DFT results

compound & symmetry & functional & result \\
\hline
Sr$_2$Pd$_2$Al$_3$ & C2/m & r²SCAN & bare intraband plasma frequency ħω_p 4.06 eV; smallest principal Drude plasma energy ħω_p 3.01 eV; energy of the lowest-lying plasmon 12.36 eV; −Re(ε)/Im(ε) at a wavelength of 633 nm 0.49; absorptance averaged over the solar spectrum in the opaque limit 42 %; fraction of daylight transmitted by a 10-nm-thick film 41 % \\
HfAgIn & Pmmn & r²SCAN & bare intraband plasma frequency ħω_p 4.28 eV; smallest principal Drude plasma energy ħω_p 3.57 eV; energy of the lowest-lying plasmon 13.24 eV; absorptance averaged over the solar spectrum in the opaque limit 45 %; fraction of daylight transmitted by a 10-nm-thick film 27 %; width of the energy range where the principal components of Re ε differ in sign 0.00 eV \\
Ag$_3$Zn$_3$Ga$_2$ & C2/m & r²SCAN & bare intraband plasma frequency ħω_p 6.28 eV; smallest principal Drude plasma energy ħω_p 5.68 eV; energy of the lowest-lying plasmon 11.36 eV; −Re(ε)/Im(ε) at a wavelength of 633 nm 0.87; absorptance averaged over the solar spectrum in the opaque limit 22 %; fraction of daylight transmitted by a 10-nm-thick film 15 % \\
Sr4GaAl & P4/mmm & r²SCAN & bare intraband plasma frequency ħω_p 3.24 eV; smallest principal Drude plasma energy ħω_p 1.70 eV; energy of the lowest-lying plasmon 9.58 eV; −Re(ε)/Im(ε) at a wavelength of 633 nm 0.94; absorptance averaged over the solar spectrum in the opaque limit 39 %; fraction of daylight transmitted by a 10-nm-thick film 52 % \\
HfPt & Pnma & r²SCAN & bare intraband plasma frequency ħω_p 3.36 eV; smallest principal Drude plasma energy ħω_p 3.13 eV; energy of the lowest-lying plasmon 13.87 eV; absorptance averaged over the solar spectrum in the opaque limit 48 %; fraction of daylight transmitted by a 10-nm-thick film 25 %; width of the energy range where the principal components of Re ε differ in sign 0.00 eV \\
LaNiPdSbAs & P4/nmm & r²SCAN & bare intraband plasma frequency ħω_p 3.62 eV; smallest principal Drude plasma energy ħω_p 3.35 eV; energy of the lowest-lying plasmon 14.31 eV; absorptance averaged over the solar spectrum in the opaque limit 47 %; fraction of daylight transmitted by a 10-nm-thick film 31 %; width of the energy range where the principal components of Re ε differ in sign 0.00 eV \\
La$_2$PdZn$_4$Ga$_3$ & P$\bar{4}$m2 & r²SCAN & bare intraband plasma frequency ħω_p 4.24 eV; smallest principal Drude plasma energy ħω_p 4.11 eV; energy of the lowest-lying plasmon 12.89 eV; −Re(ε)/Im(ε) at a wavelength of 633 nm 0.21; absorptance averaged over the solar spectrum in the opaque limit 39 %; fraction of daylight transmitted by a 10-nm-thick film 23 % \\
Zr2PdPt9 & P4/mmm & r²SCAN & bare intraband plasma frequency ħω_p 4.11 eV; smallest principal Drude plasma energy ħω_p 3.00 eV; −Re(ε)/Im(ε) at a wavelength of 633 nm 0.11; absorptance averaged over the solar spectrum in the opaque limit 38 %; fraction of daylight transmitted by a 10-nm-thick film 14 %; width of the energy range where the principal components of Re ε differ in sign 0.00 eV \\